With DFT-r2SCAN, we obtain for Pd3In7 (Im-3m) a Pd-4d N(E_F) per eV per Pd atom of 0.067, an In-5s N(E_F) per eV per In atom of 0.043 and an In-5p N(E_F) per eV per In atom of 0.16.
With DFT-r2SCAN, we obtain for Ta3C (Pmmn) a Ta-5d N(E_F) per eV per Ta atom of 0.42 and a C-2p N(E_F) per eV per C atom of 0.068.
Calculations on Y2Pt4ZnSn3 (P-4m2) with DFT-r2SCAN yield an E_form of -0.83 eV/atom.
With DFT-r2SCAN, we obtain for NbSb3(PO4)6 (R3) a bulk modulus −V(∂P/∂V) of 62.6 GPa.